Simulation summary

crystal & symmetry & method & remark & formation energy [eV/atom] \\
\hline
Li$_3$AgLu$_4$S$_8$ & No. 164 & DFT (LDA) & - & -1.80 \\
ordered Ga$_{0.625}$Al$_{0.375}$Bi & No. 38 & PET-OMAD-S (machine-learned potential) & - & 0.08 \\
Y$_3$Si$_2$C$_2$ & No. 139 & DFT (LDA) & - & -0.55 \\
ordered Ba$_{0.5}$Sr$_{0.5}$AuSF & No. 99 & hybrid DFT (HSE06) & - & -2.00 \\
Ga$_2$Zr$_6$SO & No. 225 & TM & doubtful: it includes the strain energy of another functional's geometry & -0.92 \\
Rb2NaLaF6 & I4/m & DFT (LDA) & doubtful: it includes the strain energy of another functional's geometry & -3.42 \\
Au4Cu3Hg & I4/mmm & DFT (LDA) & doubtful: it includes the strain energy of another functional's geometry & -0.01 \\
V$_3$Ag & No. 221 & LAK & doubtful: it includes the strain energy of another functional's geometry & 0.50 \\